First-principles data

1. fluorinated monoclinic HfO₂(001) surface with 7.6 bridging F atoms per nm², Cl atom (bonded to Ti; Cl-Ti 2.17 Å) of intact adsorbed TiCl4, adsorbed at an areal density of 0.95/nm²: r2SCAN on r2SCAN+rVV10 geometries (remark: one of several forms of this termination; the surface is metastable, as it has a lower form) Cl Bader charge (ground state) -0.45 e, final-state partial charge on Cl from Bader analysis, including the charge of the core hole 0.14 e, increase in the adsorbate's Bader electron population with the core hole (an overestimate of the charge transfer) 0.21